beta-ZrSi by r2SCAN with spin–orbit coupling (remark: not checked against measurements) → ħ²ω_p² (Drude, E ∥ a) 11.1 eV², (ħω_p,b)² 12.5 eV², ħ²ω_p² (Drude, E ∥ c) 15.5 eV²
MgAu2Ga (space group No. 194) by PBEsol (remark: not checked against measurements) → ħ²ω_p² (Drude, E ∥ a) 53.2 eV², ħ²ω_p² (Drude, E ∥ c) 18.1 eV²
Ni2In3 (space group No. 164) by PBEsol (remark: not checked against measurements) → ħ²ω_p² (Drude, E ∥ a) 30.6 eV², ħ²ω_p² (Drude, E ∥ c) 18.9 eV²
BaAg5 (space group No. 191) by r2SCAN with spin–orbit coupling (remark: not checked against measurements) → ħ²ω_p² (Drude, E ∥ a) 14.4 eV², ħ²ω_p² (Drude, E ∥ c) 47.6 eV²
LuRu (space group No. 221) by r²SCAN (remark: not checked against measurements) → (ħω_p)² 53.7 eV²